## hafnium oxide (HfO2) in Pca21, Al-Si pair (AlHf–SiHf), charge 0, spin 1/2, about C1 symmetry, nucleus: Hf with 7 O at 2.05 to 2.41 Å, 2.41 Å from the atom with the most spin
DFT-HSE06 results
remark: a lower, rearranged state exists; the electron may be partly the host's own; the isotropic part lacks core polarization
principal ¹⁷⁷Hf hyperfine value (smallest in size): -8.83 MHz
principal ¹⁷⁷Hf hyperfine value (middle in size): -9.07 MHz
principal ¹⁷⁷Hf hyperfine value (largest in size): -10.4 MHz